Calculated properties

According to PBE0-D3(BJ)/SMD//B3LYP-D4 with no outer waters and a literature proton hydration energy, the aqueous equilibrium [Zn(CH2N5)(H2O)5]⁺ ⇌ [Zn(CH2N5)(OH)(H2O)3] + H2O + H⁺ (ligand, in any protonation state: 5-aminotetrazolate) (remark: the same calculation in ωB97M-V/SMD missed its lab check; the method's mean absolute error on like measurements is 4.1 log units) has an acid dissociation exponent at 25 °C of 9.1.
At the PBE0-D3(BJ)/SMD//B3LYP-D4 with no outer waters and a literature proton hydration energy level, [Mn(C$_{2}$HO$_{4}$)(H$_{2}$O)$_{4}$]⁺(aq) = [Mn(C$_{2}$O$_{4}$)(H$_{2}$O)$_{4}$](aq) + H⁺(aq) (ligand, in any protonation state: oxalate) (remark: the same calculation in ωB97M-V/SMD missed its lab check; the method's mean absolute error on like measurements is 4.1 log units) shows an acid dissociation exponent at 25 °C of 1.2.
According to DLPNO-CCSD(T)/CBS//B3LYP-D4 plus ωB97M-V/SMD solvation with no outer waters and a literature proton hydration energy, the acid dissociation [Sn(H$_{3}$SiO$_{4}$)(H$_{2}$O)$_{4}$]⁺(aq) ⇌ [Sn(H$_{3}$SiO$_{4}$)(OH)(H$_{2}$O)$_{2}$](aq) + H$_{2}$O + H⁺(aq) (ligand, in any protonation state: silicate) (remark: the same calculation in ωB97M-V/SMD missed its lab check; the method's mean absolute error on like measurements is 4.4 log units) has an acid dissociation exponent at 25 °C of 0.6.
According to LC-ωPBE-D3(BJ)/SMD//B3LYP-D4 with no outer waters and a literature proton hydration energy, the aqueous equilibrium [Te(C4H3O6)(OH)4]⁻ ⇌ [Te(C4H2O6)(OH)4]²⁻ + H⁺ (ligand, in any protonation state: L-tartrate) (remark: the same calculation in ωB97M-V/SMD missed its lab check; the method's mean absolute error on like measurements is 4.1 log units) has an acid dissociation exponent at 25 °C of 3.9.
According to LC-ωPBE-D3(BJ)/SMD//B3LYP-D4 with no outer waters and a literature proton hydration energy, [Cr(C$_{2}$HO$_{4}$)(H$_{2}$O)$_{4}$]²⁺(aq) ⇌ [Cr(C$_{2}$O$_{4}$)(H$_{2}$O)$_{4}$]⁺(aq) + H⁺(aq) (ligand, in any protonation state: oxalate) (remark: the same calculation in ωB97M-V/SMD missed its lab check; the method's mean absolute error on like measurements is 4.1 log units) has an acid dissociation exponent at 25 °C of -8.6.
At the r2SCAN-D4/SMD//B3LYP-D4 with no outer waters and a literature proton hydration energy level, [Fe(CH$_{2}$N$_{5}$)(H$_{2}$O)$_{5}$]⁺(aq) = [Fe(CH$_{2}$N$_{5}$)(OH)(H$_{2}$O)$_{4}$](aq) + H⁺(aq) (ligand, in any protonation state: 5-aminotetrazolate) (remark: the same calculation in ωB97M-V/SMD missed its lab check; the method's mean absolute error on like measurements is 4.0 log units) shows an acid dissociation exponent at 25 °C of 9.6.
According to PBE0-D3(BJ)/SMD//B3LYP-D4 with 12 explicit outer waters, [La(C$_{2}$O$_{4}$)(H$_{2}$O)$_{6}$]⁺(aq) = [La(C$_{2}$O$_{4}$)(OH)(H$_{2}$O)$_{5}$](aq) + H⁺(aq) (ligand, in any protonation state: oxalate) (remark: the same calculation in ωB97M-V/SMD missed its lab check; the method's mean absolute error on like measurements is 2.2 log units) has an acid dissociation exponent at 25 °C of 7.8.
According to PBE0-D3(BJ)/SMD//B3LYP-D4 with no outer waters and a literature proton hydration energy, the deprotonation of [TiO(H$_{3}$SiO$_{4}$)$_{2}$(H$_{2}$O)$_{3}$] to [Ti(H$_{3}$SiO$_{4}$)$_{2}$(OH)$_{3}$(H$_{2}$O)]⁻ and H⁺ in aqueous solution (ligand, in any protonation state: silicate) (remark: the same calculation in ωB97M-V/SMD missed its lab check; the method's mean absolute error on like measurements is 4.1 log units) has an acid dissociation exponent at 25 °C of 6.3.